Calculated properties

Formula  Symmetry  System  Theory  Remark  Result
non-crystalline Nb₂O₅  -  reaction Nb-O + HF → Nb-F + H-O of one molecule with one Nb-O bond, bond selected as typical, Nb–O distance 1.9 Å, first shell of 6 O for the attacked Nb and 3 Nb for the leaving O, Nb–O–Nb angles involving the bond 106°, 131°  transition-state theory on r2SCAN+rVV10  not checked against measurements; a learned potential made the glass; other bonds change too; the search is unsure in glasses with a metal; the attacked bond doesn't fully break; no tunnelling or back reaction  reaction rate per bond at 400 °C in equilibrium with a gas reservoir at 1 bar (log10 of the value in s⁻¹) 4.5; reaction rate per bond at 900 °C in equilibrium with a gas reservoir at 1 bar (log10 of the value in s⁻¹) 4.9
Ni(dmap) adsorbed on Al-terminated NiAl(100)  -  dmap: 1-dimethylamino-2-propoxide  rev-vdW-DF2  -  shortest adsorbate-to-substrate Ni–Al bond distance 2.36 Å; nearest-neighbour distance from adsorbate Ni to surface Ni 2.63 Å; shortest adsorbate-to-substrate O–Al bond distance 1.90 Å; d_max(C-C) within the adsorbate 1.53 Å; adsorbate C–O bond length 1.44 Å; adsorbate Ni–N bond length 2.02 Å
zinc monoselenide (ZnSe)  -  strontium-on-zinc substitution (SrZn)  DD-RSH-CAM  not converged with the cell's size  (1+/0) defect level above the top of the valence band 0.55 eV; (1+/0) defect level below the bottom of the conduction band 2.53 eV
bare Pt(111)  -  ordered monolayer of the carboxylic acid C7HF5O2 (R-COOH → RCOO* + ½ H2, R = pentafluorophenyl), 3 molecules per nm², 1 per cell  BEEF-vdW on rev-vdW-DF2 geometries  this kind of calculation missed its lab check; such changes were mostly too negative  overlayer-induced change in work function ΔW -0.26 eV
substitutional Mn on the Co sublattice at the Σ5 (310)[001] symmetric tilt boundary in fluorite CoSi₂  -  number of solute atoms per unit GB area = 1.12 nm⁻²  LDA + Landauer transport  the same calculation in r2SCAN missed its lab check on pure metals' clean boundaries; a lower structure may exist; what a magnetic solute adds depends strongly on the functional; may not be converged  AR_↑ 4.52 fΩ m²; specific resistance of the spin-down channel 4.89 fΩ m²
an extra Au atom in amorphous Si2N2O  -  mean over cells' lowest sites  PBEsol on r2SCAN geometries  not checked against measurements; a learned potential made the glass  (1+/1−) defect level above the top of the valence band 1.19 eV
gaseous Ru(CO)3(py)  -  name: tricarbonyl(pyridine)ruthenium  binary-encounter-Bethe (BEB) theory on G0W0 levels//ωB97X-D3(BJ)  not checked against measurements  peak electron-impact total ionization cross section (TICS) 29.6 Å²; incident electron energy at maximum ionization cross section 80 eV
bare amorphous HfO2  -  ligand transfer O* + BF3 → O-BF2* + F*, which hands F to a top Hf atom (originally bonded to 5 O), 1.19 nm² cell  r2SCAN+rVV10  not checked against measurements; no saddle was found; one patch of a glass that a learned potential made; the barrier from the intact adsorbed state is unknown  E_a from the initial state of the path 0.00 eV
reaction SiH* → H* + Si* on Si-terminated Mo3Si(110) precovered with 8.9 C per nm²  -  surface cell area 1.35 nm²  harmonic transition-state theory on RPBE//rev-vdW-DF2  the surface itself rearranges; the layer rearranges into a higher form than its reference, and a lower one may exist; the barrier may be far too high, as the path may not begin at the reactant's lowest pose; may include a further rebuilding of the surface  base-10 logarithm of the forward reaction rate constant in s⁻¹ at 200 °C 3.6; base-10 logarithm of the forward reaction rate constant in s⁻¹ at 300 °C 5.3; base-10 logarithm of the forward reaction rate constant in s⁻¹ at 400 °C 6.4
monoclinic BiSbTe₃  P2/m  arsenic-on-bismuth substitution (AsBi), chemically ordered alloy  r2SCAN+rVV10  -  d_min(As–Te), q = 0 2.78 Å; off-center displacement of As (charge state 0) 0.01 Å
rutile tin(IV) oxide  -  beryllium-on-tin substitution (BeSn), charge state -2, off-center Be, free-carrier scattering neglected, defect concentration 1×10²⁰ cm⁻³  HSE06 (partly with r2SCAN force constants) + T-matrix and Boltzmann transport  the same calculation in r2SCAN missed its lab check on dopants that give free carriers; the defect's scattering is probably a little low  mean defect-induced phonon scattering rate at 1.5 THz 4.6 ns⁻¹; mean defect-induced phonon scattering rate at 2 THz 16 ns⁻¹; mean defect-induced phonon scattering rate at 3 THz 85 ns⁻¹; mean defect-induced phonon scattering rate at 4 THz 94 ns⁻¹; mean defect-induced phonon scattering rate at 6 THz 150 ns⁻¹; mean defect-induced phonon scattering rate at 8 THz 110 ns⁻¹
tetragonal titanium(IV) oxide (TiO₂)  I4₁/amd  cleavage along the (101) plane, anatase structure, cleaved between atomic planes 1.18 Å apart, O-terminated on both faces  r²SCAN  -  decohesion stress at 1.05 Å opening without atomic relaxation 12.5 GPa; decohesion stress at 1.4 Å opening without atomic relaxation 7.24 GPa; decohesion stress at 1.9 Å opening without atomic relaxation 3.29 GPa; decohesion stress at 2.6 Å opening without atomic relaxation 1.13 GPa; decohesion stress at 3.6 Å opening without atomic relaxation 0.23 GPa